1. PtCuSn2, thin film exposing the (10-10) face, about 11 Å thick: LDA E_vac − E_F 4.6 eV
2. cubic LiRh2As (Fm-3m), (110) face, 4.1 Å film: r²SCAN+rVV10 E_vac − E_F 4.2 eV
3. hexagonal ordered Zr0.5Ti0.5N (P-6m2), (11-20) face, 9.1 Å film: PW91 E_vac − E_F 3.6 eV
4. ZrSi2 (Cmcm), (001) surface, 5.5 Å film: PBE E_vac − E_F 4.3 eV [experiment: ZrSi2 (Cmcm): work function 3.8 eV (298 K)]